Simulation summary

With hybrid DFT (HSE06), we obtain for silicon substituting for gallium near the interface of amorphous SiO2 on amorphous InGaZnO4 (3.7 Å into the amorphous InGaZnO4 from interface 2, at a site bonded to 5 O) (remark: one site in one model; shallow levels aren't counted) a stable charge across the gap of amorphous InGaZnO4 of 1 e.